Computed values

PBEsol run on OH-terminated α-cristobalite SiO2(101) with 4.9 single Si-OH groups per nm², band of the O-H stretch of hydrogen-bonded OH bonded to Si (one mode per cell) at the reacting site before the step O-MoCl4* + N2H4 → O-MoCl3(NHNH2)* + HCl (earlier: MoCl5 binds at O-H and loses Cl as HCl), A_cell = 1.6 nm² finished: mean length of the stretching bonds = 0.985 Å
rev-vdW-DF2 run on hydrogen-terminated silicon (100)-(2×1) with one hydrogen atom at each end of every dimer, band of the Si-H stretch of SiH bonded to three Si (one mode per cell) at the reacting site before the step Si-H* + SiPh(OMe)3 → Si-SiPh(OMe)2* + MeOH, A_cell = 1.2 nm² finished: mean length of the stretching bonds = 1.505 Å
PBEsol run on hydroxylated monoclinic HfO2(-111) with terminal and bridging OH densities of 2.3 and 2.3 nm⁻² respectively, band of the Mo-C stretch of C bonded to Mo and O (mixed with the skeletal bend at C bonded to Mo and O; the lower in wavenumber of 2 such; one mode per cell) at the reacting site after the step Mo(CO)6 → Mo(CO)5* + CO, A_cell = 1.3 nm² (remark: the product may have lower forms) finished: mean length of the stretching bonds = 2.051 Å
PBEsol run on β-Si3N4(0001) functionalized with NH2 at 6.0/nm² and NH at 6.0/nm², band of the Mo-N stretch of N bonded to two C and Mo (mixed with the skeletal bend at Mo bonded to four N; the higher in wavenumber of 2 such; one mode per cell) at the reacting site after the step N-H* + Mo(NtBu)2(NMe2)2 → N-Mo(NtBu)2(NMe2)* + HNMe2, A_cell = 1.5 nm² (remark: the product may have lower forms) finished: mean length of the stretching bonds = 1.961 Å